We ran HSE03 on HfAu4Si [Cmmm, No. 65] (on the lattice of HfAu4Ga) and found that its computed band gap is 0.0 eV.

We ran vdW-DF2 on Ba2Ga3Si [Amm2, No. 38] and found that its electronic density of states near the Fermi level (within about 0.4 eV) is 0.644 states/eV per atom.

We ran PET-MAD-S 1.6+D3(BJ) (machine-learned potential) on GeZr3O8 [I-42m] and found that its mean phonon thermal conductivity κph at a temperature of 300 K is 4.778 W m⁻¹ K⁻¹, its κL perpendicular to c at 300 K is 5.402 W m⁻¹ K⁻¹, its κL along the c axis at 300 K is 3.530 W m⁻¹ K⁻¹ and its average lattice thermal conductivity of the isotopically pure crystal at 300 K is 4.816 W m⁻¹ K⁻¹.

We ran HSE06 on CuAlTe2 (copper aluminum ditelluride) [I-42d, No. 122] (+1.5% biaxial strain in the (100) plane) and found that its lowest zone-centre optic mode frequency (negative when imaginary) is 59.46 1/cm.

When Si4GeC3 [P-43m, No. 215] (+0.8% biaxial strain in the (001) plane) is calculated with PET-MAD-S 1.6 (machine-learned potential), the lowest zone-centre optic mode frequency (negative when imaginary) is 228.5 1/cm.

We ran HSE06 on ZnAl2Te4 (zinc aluminum telluride) [P-42m, No. 111] and found that its computed band gap is 2.3 eV.

When MnAlPb [I4mm, No. 107] is calculated with BEEF-vdW (remark: doubtful: it relaxed to a cell whose proportions differ from the given one's by over 8%), the electronic density of states near the Fermi level (within about 0.2 eV) is 0.560 states/eV per atom, the mean carrier speed at the Fermi energy is 5.646 10⁵ m/s, the spin polarization near the Fermi level is -28.31 % and the largest single-site spin moment (m_max) is 3.490 μ_B.

We ran optB86b-vdW on Ti2Zr2BiSb [Cmcm, No. 63] and found that its electronic density of states near the Fermi level (within about 0.4 eV) is 1.046 states/eV per atom.